First-principles data

At the r2SCAN level, the Co-P complex formed by replacing two Cu atoms with one Co and one P in copper [Fm-3m, #225] (108-site supercell, 4.38 Å apart, on lattice sites 4.37 Å apart, sharing 2 host neighbours) (remark: a lower filling of the d orbitals may be missing) shows a local magnetic moment on Co of 1.87 μB and a local magnetic moment on P of 0.00 μB.